Computed values

Calculations on a (001) slab of C4OTi5 [Immm] (22.8 Å slab) with GGA-PBEsol yield an E_surf of 3.71 J m-2.

With HSE, we obtain for a (110) slab of AuPd4Zn5 [P4/mmm] (4.1 Å slab) (remark: doubtful: it includes the strain energy of another functional's geometry) an E_surf of 1.24 J m-2.